the reaction 3 [Al(N(CH3)2)3]2(g) + Ru(tmm)(CO)3(g) → RuAl6(s) + 53/6 HN(CH3)2(g) + 55/6 CH3NCH2(g) + 4/3 CH3CCH(g) + 3 CO(g) + 1/2 H2(g), tmm: trimethylenemethane by optB88-vdW//rev-vdW-DF2 (remark: this method missed its lab check, putting depositions too far uphill) => electronic reaction energy 24.86 eV, reaction free energy with each gas at 1 bar (200 °C) 8.33 eV, reaction free energy with each gas at 1 bar (300 °C) 5.19 eV, reaction free energy with each gas at 1 bar (400 °C) 2.07 eV
coherent epitaxial Os film on Ni(110), 1 ML by r²SCAN+rVV10 => work function 5.20 eV, shortest distance from the first layer to substrate Ni 2.45 Å, Bader charge per atom of the first layer -0.12 e, magnitude of the top layer's Hirshfeld spin moment per atom 0.58 μB, top layer's d-band centre relative to the Fermi level -1.85 eV
distorted cubic TaN(100), bare, with adsorbed WF6, molecular adsorption, coverage 0.65 nm⁻² by rev-vdW-DF2 (remark: the same calculation in r2SCAN+rVV10 missed its lab check; the thin slab distorts; the surface is metastable, as it has a lower form; a bond of the surface opens) => adsorption energy (negative if bound) -3.43 eV
protolytic elimination of CH3CHCH2 from Rh(CH2CHCH2)3 + HCl to form Rh(CH2CHCH2)2Cl in the gas phase by r²SCAN-D4//ωB97X-D3(BJ) (remark: the same calculation in ωB97M-V missed its lab check on activation energies) => activation enthalpy at 298 K (from separated reactants, singlet path) 17.0 kJ/mol
gas-phase reaction IrI3 → IrI2 + I by ωB97M(2)//PBE0-D3(BJ) (remark: not checked against measurements; a ground state's spin is unsure; spin-orbit coupling is treated only roughly) => bond dissociation enthalpy at 298 K 178.1 kJ/mol
coherent epitaxial Zn film on Au(110) by RPBE (remark: the same calculation in r2SCAN+rVV10 missed its lab check on wetting; two layers have merged into one denser, buckled layer) => energy per atom to add monolayer 3 from the unstrained bulk metal -0.18 eV, energy to add 2 monolayers together from the unstrained bulk metal, per cell with one atom in each -0.23 eV
interstitial H at the coincidence interface of Si-terminated CoSi2(111) with two sheets of graphene, most stable interstitial site, one solute atom per 1.10 nm², matched at 3:7 surface cells, rotated by 10.9°, graphene strained by 0.1% and 0.1% by r²SCAN+rVV10 (remark: not checked against measurements; an idealized interface, with no sites tried inside the graphene) => segregation energy from an interstitial site in bulk CoSi2 (negative if bound) -1.40 eV
TiO2 in the rutile structure with Al on 1 of the Ti sites and F on 1 of the O sites in 8 formula units, coherent (110) epitaxy on IrO2, most stable of the configurations tested, Cm, axes in the ideal rutile setting with a ≤ b by LDA (remark: not checked against measurements) => lattice constant a 4.437 Å, lattice constant b 4.437 Å, lattice constant c 3.140 Å, volume per formula unit 30.90 Å³, largest deviation of a cell angle from 90° 0.7 degrees
a bilayer of WSSe (S-W-Se from the bottom) in AbA BcB stacking, sites lettered from the bottom, anions in capitals by optB86b-vdW (remark: not checked against measurements; sensitive to the choice of valence shells) => interlayer spacing between the facing atomic planes 3.107 Å
ZrF4 (amorphous), reaction ZrCl* + F* + HCl(g) → ZrCl2* + HF(g) at a top Zr atom (originally bonded to 6 F), 1.39 nm² supercell by rev-vdW-DF2//r²SCAN+rVV10 (remark: not checked against measurements; a state may be metastable; one site of one small amorphous model) => reaction energy of the ligand's uptake 0.57 eV
the first intermediate in the aqueous cleavage of the Ge-O bond of Ge(OGeH3)(OH)2-OGeH3 (a cluster model of GeO2) by water, 3 further explicit waters, in pure water, associative path; at this point: adduct by B3LYP-D4/C-PCM => Ge-O distance (bond to the leaving group) 1.811 Å
aqueous-phase ligand substitution [Ni(H2O)6]²⁺ + C3H6NO3⁻ → [Ni(C3H6NO3)(H2O)4]⁺ + 2 H2O, ligand, in any protonation state: L-serinate by PBE0-D3(BJ)/SMD//B3LYP-D4 with 12 explicit outer waters (remark: the same calculation in ωB97M-V/SMD missed its lab check; the method's mean absolute error on like measurements is 2.2 log units) => log10 of the binding constant at 25 °C 12.0
LN (#161), structure type LiNbO3, tensile axis ∥ [0001], other σ_ij = 0 by r²SCAN => transverse strain (along [2-1-10], at 1% tensile strain) -0.3 %, transverse strain (along [2-1-10], at 2.5% tensile strain) -0.6 %, transverse strain (along [2-1-10], at 5% tensile strain) -1.2 %, transverse strain (along [2-1-10], at 7.5% tensile strain) -1.6 %, transverse strain (along [2-1-10], at 10% tensile strain) -2.0 %
ZrCp(NMe2)3 adsorbed on a free monolayer of h-BN, coverage 0.74 per nm², intact by r²SCAN+rVV10 => shortest nonbonded distance from adsorbate H to surface B 2.70 Å, largest change in Zr-C bond length on adsorption -0.052 Å, largest change in Zr-N bond length on adsorption 0.023 Å
α-cristobalite SiO2(101) with single silanols (one OH per surface Si) at 4.9 per nm², reaction O-H* + Mn(EtCp)2 → O-Mn(EtCp)* + EtCpH (first ligand exchange), 1.63 nm² supercell by HSE06-D3(BJ)//r²SCAN+rVV10 (remark: r2SCAN+rVV10 missed its lab check on barriers; a higher saddle may lie on the way; a spin crossing wasn't calculated) => activation barrier (from the adsorbed state) 0.06 eV, reverse barrier (from the adsorbed products) 0.69 eV, overall barrier (largest rise from any state to a later one, desorption included) 1.09 eV
amorphous Al2O3 with 7.2 OH per nm², reaction C3H9OSi* + H2 → C3H10OSi + H* at a full inhibitor layer of (dimethylamino)trimethylsilane (bound by SiMe3(NMe2) + H* → SiC3H9* + C2H7N; 2.7 per nm²), 1.11 nm² cell by rev-vdW-DF2//r²SCAN+rVV10 (remark: r2SCAN+rVV10 missed its lab check on layers' densities and losses; one patch of a glass that a learned potential made; the slab has a lower form) => activation barrier (from the adsorbed state) 2.00 eV, transition-state energy (relative to the separated reactants) 1.88 eV, reaction energy (from the separated reactants to the adsorbed products) 1.54 eV, reaction energy (from the separated reactants to the separated products) 1.84 eV, desorption energy of the gaseous product 0.30 eV
gaseous BMe(OMe), name: methoxo(methyl)boron by binary-encounter-Bethe (BEB) theory on Hartree-Fock orbitals with an ωB97M-V threshold (remark: not checked against measurements) => total electron-impact ionization cross section at 50 eV 8.43 Å², total electron-impact ionization cross section at 70 eV 9.05 Å², total electron-impact ionization cross section at 100 eV 8.90 Å², total electron-impact ionization cross section at 200 eV 7.16 Å², total electron-impact ionization cross section at 500 eV 4.25 Å², total electron-impact ionization cross section at 1000 eV 2.59 Å²
the reaction CH2C* → CHC* + H* on Ru(10-11) by harmonic transition-state theory on r²SCAN+rVV10//rev-vdW-DF2 (remark: the same calculation in rev-vdW-DF2 missed its lab check on barriers) => log10 of the forward rate constant in s⁻¹ (200 °C) 10.4, log10 of the forward rate constant in s⁻¹ (300 °C) 10.9, log10 of the forward rate constant in s⁻¹ (400 °C) 11.2, log10 of the backward rate constant in s⁻¹ (300 °C, per site at unit coverages) 6.2
Sc-doped wurtzite AlN with Sc on 33.3% of cation sites, filling adjacent (0001) planes one after another, stress-free conditions, Al32Sc16N48 computational cell, concerted polarization reversal of the whole cell via the layered hexagonal geometry by r²SCAN (remark: the same calculation in r2SCAN+rVV10 missed its lab check; real films switch at far lower fields) => intrinsic coercive field from the path's steepest slope (forward) 18.1 MV/cm, intrinsic coercive field from the path's steepest slope (backward) 18.7 MV/cm
gas-phase negative ion formation via e⁻ + SnBrI2 → SnBrI⁻ + I by PBE0-D3(BJ)//ωB97X-D3(BJ) (remark: not checked against measurements) => thermochemical threshold energy at 0 K -0.75 eV
isolated neutral Mn–As atom pair, lowest state found, E(AB) − E(A) − E(B) by scalar-relativistic r²SCAN (remark: not checked against measurements) => interaction energy (1.2 Å apart) 40.76 eV, interaction energy (1.3 Å apart) 25.74 eV, interaction energy (1.4 Å apart) 15.79 eV, interaction energy (1.5 Å apart) 9.226 eV, interaction energy (1.6 Å apart) 4.938 eV, interaction energy (1.8 Å apart) 0.394 eV
zinc-blende InAs (F-43m), B on In's site, neutral, 1e20 defects/cm³ by PBEsol (partly with r²SCAN force constants) + T-matrix and Boltzmann transport (remark: the same calculation in r2SCAN missed its lab check; the host's gap nearly or wholly closes in this functional) => lattice thermal conductivity at 200 K 19.0 W/(m K), lattice thermal conductivity at 400 K 9.98 W/(m K), lattice thermal conductivity at 600 K 6.57 W/(m K)
BaOs2P2 (I4/mmm), r2SCAN structure by HSE06 + Boltzmann transport with a constant mean free path (remark: not checked against measurements) => transverse orbital magnetoresistance Δρ/ρ (averaged over three axes, with field times mean free path at 100 T nm) 0.50 %, transverse orbital magnetoresistance Δρ/ρ (averaged over three axes, with field times mean free path at 1000 T nm) 28 %, longitudinal orbital magnetoresistance Δρ/ρ (averaged over three axes, with field times mean free path at 100 T nm) 0.17 %, longitudinal orbital magnetoresistance Δρ/ρ (averaged over three axes, with field times mean free path at 1000 T nm) 4.8 %
BN on Si-terminated CoSi2(111) by rev-vdW-DF2 => shortest bond from adsorbate B to surface Si 1.95 Å, shortest bond from adsorbate B to surface Co 2.11 Å, shortest bond from adsorbate N to surface Si 1.74 Å, shortest bond from adsorbate N to surface Co 2.18 Å, B-N bond length within the adsorbate 1.32 Å